1. BiAlLa₆ in P4/mmm, neutral vacant Bi site, 32-atom cell: DFT (PBEsol) density of states within about 0.4 eV of the Fermi level 1.276 states/eV per atom
2. TaZrC in C2/m, (110) facet, 12.1 Å film: AM05 work function 2.51 eV